Simulation summary

When the (101) surface of Ir2Rh (I4/mmm) (10.5 Å film) is calculated with rSCAN, the density of electronic states g(E) within roughly 0.2 eV on either side of the Fermi level is 1.177 states/eV per atom. We ran HSE06 on a (001)-oriented BaAuGa₂ surface (Cmcm, no. 63) (14.4 Å slab) and found that its density of electronic states g(E) within roughly 0.2 eV on either side of the Fermi level is 0.437 states/eV per atom. When Y₃Sc₂ (C2/c, no. 15) is calculated with HSE06, the density of electronic states g(E) within roughly 0.2 eV on either side of the Fermi level is 1.402 states/eV per atom. When a (110) film of NbPdZn₂ (thickness ≈ 8 Å, indices referred to the ordered cell) is calculated with HSE06, the density of electronic states g(E) within roughly 0.2 eV on either side of the Fermi level is 0.500 states/eV per atom.